Formula, Symmetry, Method, Photon energy at which the direct absorption coefficient reaches 1 μm⁻¹ [eV], Calculated absorption edge offset above Eg [eV], Photon energy at which the direct absorption coefficient reaches 10 μm⁻¹ [eV], Direct absorption coefficient at 589 nm [per μm], η_max of an ideal 0.5 μm thick solar cell (direct transitions only) [%]
Cs2YbBrCl3, #107, r2SCAN+rVV10 shifted to the HSE06 gap, 3.32, 0.43, 4.04, 0.00, 2.6
Mg3FeCl8, #12, r2SCAN+U+rVV10 shifted to the HSE06 gap, 5.27, 1.36, 6.32, 0.00, 0.0
C8H24AsGaSi2, #2, r2SCAN+rVV10 shifted to the HSE06 gap, 5.15, 0.09, 5.72, 0.00, 0.0
C13H11CdNO7, #2, r2SCAN+rVV10 shifted to the HSE06 gap, 3.95, 0.03, 4.04, 0.00, 0.0